trigonal YPt2B in #153, Al_Pt, 1 out of 18 / AM05 / computed electronic gap between occupied and empty levels 0.000 eV
triclinic ordered In0.25Ga0.75Te0.25Se0.75 in #1, P_Se (site 6 of 6), 1 out of 12 / r2SCAN+D3(BJ) (remark: doubtful: the moment doesn't fit the electron count, so bands are partly filled on this k-mesh) / computed electronic gap between occupied and empty levels 0.000 eV
trigonal CsMnBiCl6 in #149, Cl_i^{×}, 27-site supercell / DD-r2SCANH / computed electronic gap between occupied and empty levels 3.224 eV / net μ_spin per cell 14 μB / maximum atom-resolved spin moment 4.660 μB
orthorhombic ordered Sn0.375Ge0.375Si0.25 in #25 / MS0 / computed electronic gap between occupied and empty levels 0.000 eV
rhombohedral ordered InP0.875Sb0.125 in #160, Sb_In^{×} (site 7 of 8), 48-site supercell / r²SCAN / computed electronic gap between occupied and empty levels 0.139 eV
monoclinic ordered Mg0.25Cd0.5Zn0.25O in #8, V_Zn^{×} (site 1 of 2), 32-site supercell / MN15 / computed electronic gap between occupied and empty levels 2.256 eV / net μ_spin per cell 2 μB / maximum atom-resolved spin moment 0.719 μB
TeSe2, Bi substituting for Te in a sheet, 1 in 12 / GGA-PBEsol / computed electronic gap between occupied and empty levels 0.423 eV
monoclinic In3Ga2AlAs6 in #6, Ga_i^{×}, 24-site supercell / PBEsol+D3 / computed electronic gap between occupied and empty levels 0.000 eV
monoclinic Ti3SnO8 in #3, As_O (site 2 of 4), 1 out of 16 / GGA-PBEsol / computed electronic gap between occupied and empty levels 0.000 eV
cubic CaLaAuSn in #216 / GGA-PBEsol / computed electronic gap between occupied and empty levels 0.000 eV
chalcopyrite CdSnAs2 in I-42d, Te substituting for Sn, 1 in 8 / LDA / computed electronic gap between occupied and empty levels 0.000 eV
Ag2HgSnS2Te2 in C2 / LDA / computed electronic gap between occupied and empty levels 0.048 eV
kyanite (Al2SiO5) in P-1, In substituting for Si (site 1 of 2), 1 in 4 / DD-RSH-CAM / computed electronic gap between occupied and empty levels 5.179 eV / net μ_spin per cell 1 μB / maximum atom-resolved spin moment 0.573 μB
tetragonal LuSi2NbO8 in #82, V_Si^{×} (site 1 of 2), 60-site supercell / EV93 / computed electronic gap between occupied and empty levels 0.760 eV
stannite Cu2CdSnSe4, P_Cu, dopant: P, 25% / rev-vdW-DF2 / computed electronic gap between occupied and empty levels 0.154 eV
TiSn3SSe7 in Pm, As substituting for Se (site 3 of 7), 1 in 14 / HSE06+D3(BJ) / computed electronic gap between occupied and empty levels 0.000 eV
triclinic Mg5CrSi6O18 in #2, intermediate defect pair / GGA-PBEsol / computed electronic gap between occupied and empty levels 0.490 eV
orthorhombic Rb2CdPb in #63, Rb_i^{×}, 32-site supercell / vdW-DF3-opt1 / computed electronic gap between occupied and empty levels 0.000 eV
monoclinic BaTi5O11 in #14, V_Ti^{×} (site 3 of 5), 68-site supercell / DD-PBE0 / computed electronic gap between occupied and empty levels 1.889 eV / net μ_spin per cell 2 μB / maximum atom-resolved spin moment 0.773 μB
trigonal Pb2SnSSe2 in #164 / LDA / computed electronic gap between occupied and empty levels 0.049 eV
tetragonal KAuTe2 in #127, Sb_Te, 1 out of 16 / BEEF-vdW / computed electronic gap between occupied and empty levels 0.235 eV
tetragonal HfTiNiSi2 in #119, Nb_Hf, 1 out of 5 / vdW-DF2 / computed electronic gap between occupied and empty levels 0.000 eV
orthorhombic Li2FeBr4 in #65 / HSE06 / computed electronic gap between occupied and empty levels 3.327 eV / maximum atom-resolved spin moment 3.699 μB
trigonal CsGeO6I in #149, H_i^{×}, 27-site supercell / LDA / computed electronic gap between occupied and empty levels 0.089 eV
chalcopyrite CdSiAs2 in I-42d, Sn substituting for Cd, 1 in 8 / GGA-PBEsol / computed electronic gap between occupied and empty levels 0.000 eV
cubic Co4B6O13 in #217, Bi_Co, 1 out of 8 / B3LYP (remark: not the ground state; doubtful: the run may have ended in a false, metastable or unconverged electronic or spin state) / computed electronic gap between occupied and empty levels 0.000 eV
orthorhombic CuTa2O6 in #71, Ag_Cu (site 2 of 2), 1 out of 4 / r²SCAN (remark: doubtful) / computed electronic gap between occupied and empty levels 0.398 eV
monoclinic ordered In0.8Ga0.2As in #8, Ga_In^{×} (site 1 of 4), 30-site supercell / r2SCAN+rVV10 / computed electronic gap between occupied and empty levels 0.000 eV
triclinic SrMg2Bi2 in #2, Y_Sr, 1 out of 5 / HSE06 / computed electronic gap between occupied and empty levels 0.000 eV
rhombohedral Ga7N4P3 in #160, Si_P (site 2 of 3), dopant: Si, 16.7% / AM05 / computed electronic gap between occupied and empty levels 0.000 eV
tetragonal BeCu2SnTe4 in #82, Ag_Cu (site 1 of 2), 1 out of 8 / HSE06 / computed electronic gap between occupied and empty levels 0.901 eV
orthorhombic HfSnS3Se in #44, P_S (site 1 of 3), 1 out of 12 / RS-DDH / computed electronic gap between occupied and empty levels 0.000 eV